{"compound": "Li7AlNb2O10", "space_group": "P2/c, no. 13", "method": "DFT-r2SCAN", "modulus of rigidity (G) [GPa]": 59, "tensile modulus [GPa]": 149}
{"compound": "Ba2PdHfO6", "space_group": "Fm-3m, no. 225", "method": "DFT-r2SCAN", "modulus of rigidity (G) [GPa]": 104, "tensile modulus [GPa]": 258}